CrAu2Pd (P4/mmm) by PBEsol → atomic volume 16 Å³/atom
Ni3In2Se2 (R-3m), at 16 GPa by SevenNet-0 (machine-learned potential) → atomic volume 15 Å³/atom